| Formula | System | Functional | Remark | Ionisation energy (from the bulk band edge, polarization's positive face) [eV] | Ionisation energy (from the bulk band edge, polarization's negative face) [eV] |
|---|---|---|---|---|---|
| Pca2_1 Hf₀.₅Zr₀.₅O₂ (001) slab in vacuum (4 cation layers) | polar axis c, Hf and Zr in alternate planes, with 2 H2O taken up on each face per 26 Å² cell | one-shot HSE06 on r²SCAN+rVV10 orbitals and geometries | this method missed its lab check; it may have no barrier to the lower form; sensitive to the arrangement of H; only metastable; the k-mesh can miss a band edge | 5.55 | 6.12 |